When an ultrathin sheet of PbF2 is calculated with PBEsol (remark: without LO-TO splitting), the highest phonon wavenumber at q = 0 (without LO–TO splitting) is 243 1/cm.
We ran PBE on monoclinic Cu7AuO4 in No. 12 and found that its formation enthalpy is -0.31 eV/atom.
When trigonal ordered Sn0.375Ge0.625 in No. 156 is calculated with PET-OMat-S (machine-learned potential), the formation enthalpy is 0.04 eV/atom.
When rhombohedral CuNiMn2Sb2 in No. 160 is calculated with PBEsol, the total magnetic moment per atom is 1.42 μB per atom.
We ran RPBE on tetragonal ordered Sc0.5Al0.5N in No. 123 and found that its average volume per atom is 10.4 Å^3/atom.
When rock-salt ZrN in Fm-3m (+2% biaxial strain in the (001) plane, other dimensions held) is calculated with LDA, the density of electronic states g(E) within roughly 0.2 eV on either side of the Fermi level is 0.333 states/eV per atom, the mean Fermi speed is 10.13 10⁵ m/s, the energy relative to the unstrained structure is 19.47 meV/atom and the mean in-plane stress (negative in compression) is 12.61 GPa.
We ran LDA on orthorhombic ordered VW0.5Mo0.5S4 in No. 25 (+1.5% biaxial strain in the (010) plane) and found that its energy relative to the unstrained structure is 5.812 meV/atom and its mean in-plane stress (negative in compression) is 3.812 GPa.
When trigonal TiSnS4 in No. 156 is calculated with r2SCAN+D3(BJ), the average electron effective mass is 0.89 m_0.
We ran PBEsol on monoclinic ordered Cd0.75Zn0.25Te in No. 8 (+3% biaxial strain in the (001) plane, other dimensions held) and found that its hole effective mass (harmonic mean over directions) is 0.163 m_0, its energy relative to the unstrained structure is 15.26 meV/atom and its mean in-plane stress (negative in compression) is 2.504 GPa.
We ran PBEsol on phenacite-type Ge3N4 and found that its frequency of the lowest Γ-point optical mode (negative values denote imaginary frequencies) is 105.0 1/cm and its mean high-frequency relative permittivity is 5.183.
When monoclinic Al3As2PO12 in No. 5 (+1.6% uniaxial strain along [001]) is calculated with PBE, the lattice parameter a is 8.778 angstrom, the length of lattice vector b is 5.131 angstrom, the lattice constant c is 11.54 angstrom, the mass per unit volume is 2.900 g/cm3, the avg. NN distance rNN is 1.668 angstrom and the smallest first-neighbour distance of oxygen is 1.538 angstrom.
When orthorhombic TaTiC2 in No. 59 (+4.5% shear strain between [001] and [100]) is calculated with r2SCAN (remark: without LO-TO splitting), the highest phonon wavenumber at q = 0 (without LO–TO splitting) is 720 1/cm.